DFT results

rhombohedral Ti2VRuO6 (No. 146), neutral titanium monovacancy (site 2 of 2), 40 atoms per supercell, pure elements as reference / N12 (remark: doubtful: it includes the strain energy of another functional's geometry) / energy of formation 2.97 eV
trigonal PbZnS2 (No. 156), neutral lead monovacancy (3-fold site), 32 atoms per supercell, pure elements as reference / r²SCAN+D3(BJ) / energy of formation 3.51 eV
hexagonal Nb4ZnC2P (No. 187), neutral phosphorus monovacancy, 32 atoms per supercell, pure elements as reference / PET-MAD-S 1.6 (machine-learned potential) / energy of formation 2.74 eV
FrTl2F7 (Cmmm), neutral H interstitial, 30-atom cell, from the pure elements / LDA (remark: doubtful: it includes the strain energy of another functional's geometry) / energy of formation 2.22 eV